monoclinic HfO₂ [P2₁/c], nitrogen interstitial defect next to a nitrogen interstitial defect, charge +4, Ci symmetry, local vibrational mode: the 4th highest of 5, shared by the defect's N and N; DFT-r2SCAN (remark: its lab check passed, but had no case like this); change in harmonic vibrational wavenumber upon ¹⁵N labeling of both ¹⁴N atoms in the defect: -15.7 cm⁻¹
tetragonal P42/nmc HfO₂ with N occupying 3.12% of anion sites and compensating V_O on 1.56% of O sites, Hf₃₂O₆₁N₂ cell at its equilibrium lattice parameters; r2SCAN+rVV10 (remark: the tetragonal cell is distorted, and is tetragonal only on average); unit-cell volume per cation site: 33.02 Å^3
free pair of neutral sodium and yttrium atoms, vs. E_cm, classical scattering on the repulsive part of V(r), lowest state found; scalar-relativistic Hartree-Fock (remark: not checked against measurements); σ_m at 100 eV: 3.53 Å²; σ_m at 300 eV: 1.91 Å²; σ_m at 1000 eV: 0.945 Å²; σ_m at 3000 eV: 0.430 Å²
vapor-phase elimination of atomic Cl from InCl₂(NiPr₂) to give InCl(NiPr₂); ωB97M-V//ωB97X-D3(BJ) (remark: not checked against measurements); D_0: 3.86 eV
the gas-phase reaction Ti(SiH3)(NMe2)3 → Ti(SiH3)(NMe2)2 + NMe2; r2SCAN-D4//PBE0-D3(BJ) (remark: not checked against measurements); bond dissociation enthalpy (BDE) at 298 K: 349.1 kJ mol⁻¹
the reaction 3 Al(CH3CH(CH2)CH3)3(g) + Cu(P(CH3)3)Cp(g) → CuAl2(s) + Al(CH3CH(CH2)CH3)2Cp(g) + 7 CH3C(CH2)CH3(g) + P(CH3)3(g) + 7/2 H2(g); rev-vdW-DF2 (remark: this method missed its lab check, putting depositions too far uphill); reaction energy (electronic): 3.68 eV; free energy of reaction, ΔG_r, at 200 °C and a partial pressure of 1 bar for each gas: -3.25 eV; free energy of reaction, ΔG_r, at 300 °C and a partial pressure of 1 bar for each gas: -4.47 eV; free energy of reaction, ΔG_r, at 400 °C and a partial pressure of 1 bar for each gas: -5.70 eV
gaseous CCl, name: chloromethylidyne radical; r2SCAN-D4//ωB97X-D3(BJ) (remark: not checked against measurements); vertical IP: 9.27 eV; vertical electron affinity: 1.04 eV; anion vertical detachment energy: 1.71 eV
W (110), bare, reaction Mo(cht)(CO)3 → C10H7MoO3* + H* (by C-H scission; Mo(cht)(CO)3 = tricarbonyl(cycloheptatriene)molybdenum) at a full inhibitor layer of acetic acid (bound by AcOH → C2H3O2* + ½ H2; 7.4 per nm²), 1.48 nm² periodic slab, gas held at 10 Pa; transition-state theory on r2SCAN+rVV10 (remark: not checked against measurements; from a constrained structure, not a true saddle; the final products' energy is unknown; the inhibitors move aside, over an unknown barrier; with estimated vibrations); log10 of the site-normalised net rate (s⁻¹) at 150 °C, parallel reactions not considered: -79.8; log10 of the site-normalised net rate (s⁻¹) at 250 °C, parallel reactions not considered: -65.5; log10 of the site-normalised net rate (s⁻¹) at 350 °C, parallel reactions not considered: -55.7